{"compound": "ScGa5N6", "space_group": "Cm", "method": "GGA-PBE", "mean bond length between the Sc site and its 4 nearest neighbours [angstrom]": 2.072}